[DFT (r2SCAN)] CuSi2P3 in Cm: cell parameter a = 6.432 Å, lattice constant b = 11.03 Å, lattice constant c = 3.682 Å
[HISS] NiPt3Co4 (010) in Immm, orthorhombic, 7.5 Å film (remark: doubtful: it includes the strain energy of another functional's geometry): surface energy σ = 1.72 J m⁻²
[PBEsol+DMFT] SnNi2Te2 in P63/mmc, hexagonal, sheet, 3 layers: calculated bandgap = 0.00 eV
[DFT (r2SCAN)] Co2MoTi3Si3 (010) in Amm2, orthorhombic, 21.5 Å film: ⟨d_NN⟩ = 2.406 Å, film thickness (nucleus to nucleus) = 20.25 Å, minimum interatomic distance = 2.242 Å
[DFT (PBEsol)] HfTi2Te6, neutral Hf vacancy in a sheet, 36-atom cell (remark: doubtful): WF = 5.06 eV
[MEAM (force field)] PdCo6 in R-3m, rhombohedral (remark: without LO-TO splitting): highest-frequency Γ mode without LO–TO splitting = 314 cm⁻¹
[DFT (r2SCAN)] AlCu4Zr in F-43m, cubic, Sn incorporated on the Al sublattice (Sn_Al), 1 in 4: cell parameter a = 6.954 Å, average nearest-neighbor distance at the 16-coordinate dopant site = 2.958 Å, ΔV_atom/V_atom = 1.745 %
[r2SCAN+D4] Ga3MgCa in I-4m2, tetragonal: N(E) within ~0.2 eV of E_F = 0.217 states/eV per atom
[HISS] CaCO3 in P-1, triclinic: calculated bandgap = 7.89 eV
[PET-OMat-S (machine-learned potential)] ordered Zn0.25Cd0.75SiAs2 in C2, monoclinic: Voigt–Reuss–Hill shear modulus = 32.51 GPa, E_VRH = 82.54 GPa, maximum phonon frequency at Γ (simulation cell) = 379.2 cm⁻¹, ZnSiAs2–CdSiAs2 mixing energy (I-42d endmembers as reference) = 8.265 meV per atom, Poisson's ratio (Voigt–Reuss–Hill average) = 0.270, polycrystalline P-wave velocity = 4.642 km s⁻¹
[SCAN+rVV10] IrTaHf2 (110) in P4/mmm, tetragonal, 9.2 Å film: WF = 4.28 eV
[r2SCAN+rVV10] Mo2VTiO6 in R3, rhombohedral (remark: doubtful: the cells may differ in a second way, such as a distortion that only some of them made, so their differences needn't come from the stated change): N(E) within ~0.4 eV of E_F = 0.272 states/eV per atom, spin polarisation near the Fermi level = -54.60 %
[DFT (r2SCAN)] La2Pd2In in P4/mbm, neutral La-on-Pd antisite, 30-atom cell: N(E) within ~0.4 eV of E_F = 0.674 states/eV per atom
[r2SCAN+D3(BJ)] Cs2SiH6 in Fm-3m, cubic, Al incorporated on the Si sublattice (Al_Si), 1 in 8: total spin moment per cell = 1 μB, maximum site-projected spin moment = 0.113 μB
[N12] rhombohedral Ni3C, S incorporated on the C sublattice (S_C), 1 in 8: ΔE_sub = 0.11 eV
[DFT (r2SCAN)] Mo2Ta5 (0001) in R-3m, rhombohedral, 19.5 Å film: surface energy σ = 3.47 J m⁻²